Formula & Space group & Case & Theory & Work function φ [eV] \\
\hline
intermetallic Os$_3$Ir & Pmmn, #59 & (010) slab & DFT-r2SCAN & 5.44 \\
Sc$_2$AlSi$_2$ (scandium aluminum silicide) & P4/mbm, #127 & (201) slab & DFT-r2SCAN & 4.04 \\
HfTiSi4 & Amm2 & (110) surface & DFT-r2SCAN & 4.20 \\
ZrSiO & Cmcm, #63 & (021) slab & DFT-r2SCAN & 4.32 \\
Sr$_3$La$_4$Ge$_{13}$ (strontium lanthanum germanide) & Cmcm, #63 & (010) slab & DFT-r2SCAN & 1.95 \\
Ta$_2$C (tantalum carbide) & Pbcn, #60 & (101) slab & DFT-r2SCAN & 3.85 \\
intermetallic RuZn & R$\bar{3}$m, #166 & (0001) slab & DFT-r2SCAN & 4.53 \\
ScNb2AlB4 & P63/mmc & (10-14) surface & DFT-r2SCAN & 4.00 \\